{"compound": "reaction Rh(EtCp)(chd)* → Rh(cyclo[C(CHCH3)CHCHCHCH])(chd)* + H* on Rh(211) precovered with 1.1 (EtCp) per nm²", "system": "1.78 nm² cell, chd: 1,3-cyclohexadiene", "method": "harmonic transition-state theory on RPBE//rev-vdW-DF2", "remark": "an adsorbate's ring lies on the surface, and has nearly left its metal; DFT didn't follow the whole path; may be too fast, as any rise to the separated fragments isn't counted; the reactant is unbound in this method, so this means little", "base-10 logarithm of the forward reaction rate constant in s⁻¹ at 200 °C": 6.9, "base-10 logarithm of the forward reaction rate constant in s⁻¹ at 300 °C": 8.1, "base-10 logarithm of the forward reaction rate constant in s⁻¹ at 400 °C": 8.9}
{"compound": "reaction Hf(HN(CH3)2)(N(CH3)2)2N* → Hf(N(CH3)2)2N* + HN(CH3)2* on Hf/N-terminated HfN(100)", "method": "harmonic transition-state theory on r2SCAN+rVV10//rev-vdW-DF2", "remark": "the same calculation in rev-vdW-DF2 missed its lab check on barriers; no saddle, and the path may rise further", "base-10 logarithm of the forward reaction rate constant in s⁻¹ at 200 °C": 2.8, "base-10 logarithm of the forward reaction rate constant in s⁻¹ at 300 °C": 4.9, "base-10 logarithm of the forward reaction rate constant in s⁻¹ at 400 °C": 6.3, "log10 of the site-normalized backward rate constant in s⁻¹ at unit coverages, 300 °C": 5.7}
{"compound": "reaction Ru(EtCp)(dmpd)* → Ru(CH3C(CH)CHC(CH2)CH3)(EtCp)* + H* on Ru(10-15) precovered with 11.8 H per nm²", "system": "1.69 nm² cell, dmpd: 2,4-dimethylpentadienyl", "method": "harmonic transition-state theory on r2SCAN+rVV10//rev-vdW-DF2", "remark": "the same calculation in rev-vdW-DF2 missed its lab check on clean surfaces' barriers; may be too fast, as any rise to the separated fragments isn't counted", "base-10 logarithm of the forward reaction rate constant in s⁻¹ at 200 °C": 13.0, "base-10 logarithm of the forward reaction rate constant in s⁻¹ at 300 °C": 13.1, "base-10 logarithm of the forward reaction rate constant in s⁻¹ at 400 °C": 13.1, "common logarithm of the reaction probability per surface collision from the gas phase at 300 °C, layer blocking not included": 0.0}
{"compound": "decomposition of CCHCHCC* to CHCHC* + C2* on D0₂₃-structured (I4/mmm) ZrAl3(110) with Al termination", "method": "harmonic transition-state theory on r2SCAN+rVV10//rev-vdW-DF2", "remark": "the same calculation in rev-vdW-DF2 missed its lab check on barriers", "base-10 logarithm of the forward reaction rate constant in s⁻¹ at 200 °C": -4.2, "base-10 logarithm of the forward reaction rate constant in s⁻¹ at 300 °C": -1.3, "base-10 logarithm of the forward reaction rate constant in s⁻¹ at 400 °C": 0.7, "log10 of the site-normalized backward rate constant in s⁻¹ at unit coverages, 300 °C": 3.3}
{"compound": "NH3* decomposition to NH2* + H* over Ir(211) in the presence of coadsorbed ethylcyclopentadienyl (EtCp) at 1.6 nm⁻²", "system": "lateral cell area: 1.82 nm²", "method": "harmonic transition-state theory on rev-vdW-DF2", "remark": "this method missed its lab check on clean surfaces' barriers", "base-10 logarithm of the forward reaction rate constant in s⁻¹ at 200 °C": 5.6, "base-10 logarithm of the forward reaction rate constant in s⁻¹ at 300 °C": 6.9, "base-10 logarithm of the forward reaction rate constant in s⁻¹ at 400 °C": 7.8, "log10 of the site-normalized backward rate constant in s⁻¹ at unit coverages, 300 °C": -0.1}
{"compound": "HCN* → CN* + H* on Si-terminated HfSi(210) (b < c < a)", "method": "harmonic transition-state theory on RPBE//rev-vdW-DF2", "base-10 logarithm of the forward reaction rate constant in s⁻¹ at 200 °C": 7.0, "base-10 logarithm of the forward reaction rate constant in s⁻¹ at 300 °C": 8.2, "base-10 logarithm of the forward reaction rate constant in s⁻¹ at 400 °C": 9.0, "log10 of the site-normalized backward rate constant in s⁻¹ at unit coverages, 300 °C": 9.1, "log10 of the reactive sticking coefficient at 300 °C": -0.9}
{"compound": "the reaction Al(CH3)3* → Al(CH3)2* + CH3* on Al-terminated Al3Ta(110) precovered with 3.6 N(CH3)2 per nm²", "system": "1.4 nm² cell", "method": "harmonic transition-state theory on optB88-vdW//rev-vdW-DF2", "remark": "the same calculation in rev-vdW-DF2 missed its lab check on clean surfaces' barriers; it may split as it lands; the saddle has no imaginary mode on a rigid slab; the layer rearranges into a higher form than its reference, and a lower one may exist; the barrier may be too low, as DFT didn't follow the whole path; the saddle is mainly another motion than the bond's breaking", "base-10 logarithm of the forward reaction rate constant in s⁻¹ at 200 °C": 0.5, "base-10 logarithm of the forward reaction rate constant in s⁻¹ at 300 °C": 2.1, "base-10 logarithm of the forward reaction rate constant in s⁻¹ at 400 °C": 3.2}
{"compound": "surface reaction Mo((CH3)3CN)2Cl2(a) → Mo((CH3)3CN)2Cl(a) + Cl(a) on Mo(110) with a preadsorbed H density of 11.4 nm⁻²", "system": "lateral cell area: 1.75 nm²", "method": "harmonic transition-state theory on rev-vdW-DF2", "remark": "this method missed its lab check on clean surfaces' barriers; the barrier may be too high, as the path starts above the reactants' lowest state; may be too fast, as any rise to the separated fragments isn't counted", "base-10 logarithm of the forward reaction rate constant in s⁻¹ at 200 °C": 6.7, "base-10 logarithm of the forward reaction rate constant in s⁻¹ at 300 °C": 7.8, "base-10 logarithm of the forward reaction rate constant in s⁻¹ at 400 °C": 8.5, "common logarithm of the reaction probability per surface collision from the gas phase at 300 °C, layer blocking not included": 0.0}
{"compound": "*CHNH2 → *CNH2 + *H on the Al/Ru-terminated RuAl(110) facet", "method": "harmonic transition-state theory on RPBE//rev-vdW-DF2", "base-10 logarithm of the forward reaction rate constant in s⁻¹ at 200 °C": 10.6, "base-10 logarithm of the forward reaction rate constant in s⁻¹ at 300 °C": 11.1, "base-10 logarithm of the forward reaction rate constant in s⁻¹ at 400 °C": 11.4, "log10 of the site-normalized backward rate constant in s⁻¹ at unit coverages, 300 °C": 2.0}
{"compound": "the reaction CH2C(C)O* → CH2CC* + O* on Al/Cu-terminated η2-CuAl(001) (axes b < c < a)", "method": "harmonic transition-state theory on optB88-vdW//rev-vdW-DF2", "remark": "the same calculation in rev-vdW-DF2 missed its lab check on barriers; the surface itself rearranges", "base-10 logarithm of the forward reaction rate constant in s⁻¹ at 200 °C": 1.7, "base-10 logarithm of the forward reaction rate constant in s⁻¹ at 300 °C": 3.8, "base-10 logarithm of the forward reaction rate constant in s⁻¹ at 400 °C": 5.2, "log10 of the site-normalized backward rate constant in s⁻¹ at unit coverages, 300 °C": 0.9}
{"compound": "reaction Cu(Me-amd)* → Cu(CH3NC(CH3)NCH2)* + H* on Al-terminated θ-CuAl2(001) precovered with 21.9 Cu per nm²", "system": "1.46 nm² cell, Me-amd: N,N'-dimethylacetamidinate", "method": "harmonic transition-state theory on optB88-vdW//rev-vdW-DF2", "remark": "the same calculation in rev-vdW-DF2 missed its lab check on clean surfaces' barriers; the surface itself rearranges; the layer rearranges into a lower form than its reference; an adsorbed state may be short-lived; the layer has a lower arrangement that the search missed; counts from the reactant's rearranged layer; the top may be too high, as its layer is in a higher form than the reactant's; the layer is metastable; may be too fast, as any rise to the separated fragments isn't counted", "base-10 logarithm of the forward reaction rate constant in s⁻¹ at 200 °C": -2.7, "base-10 logarithm of the forward reaction rate constant in s⁻¹ at 300 °C": 0.0, "base-10 logarithm of the forward reaction rate constant in s⁻¹ at 400 °C": 1.8}
{"compound": "reaction NiO(iPr-dad)* → Ni(iPr-dad)* + O* on Ni(111)", "system": "iPr-dad: 1,4-diisopropyl-1,4-diazabutadiene", "method": "harmonic transition-state theory on rev-vdW-DF2", "remark": "this method missed its lab check on barriers; the saddle has no imaginary mode on a rigid slab", "base-10 logarithm of the forward reaction rate constant in s⁻¹ at 200 °C": 8.0, "base-10 logarithm of the forward reaction rate constant in s⁻¹ at 300 °C": 8.9, "base-10 logarithm of the forward reaction rate constant in s⁻¹ at 400 °C": 9.5, "log10 of the site-normalized backward rate constant in s⁻¹ at unit coverages, 300 °C": 11.1}